Computed values

[DD-RSH-CAM] monoclinic C6H8N2O2 in P2_1/c, at 8 GPa: theoretical lowest direct band-gap energy E_dir = 4.209 eV
[LDA] orthorhombic barium tin oxide (Ba2SnO4) in Fddd: theoretical lowest direct band-gap energy E_dir = 2.577 eV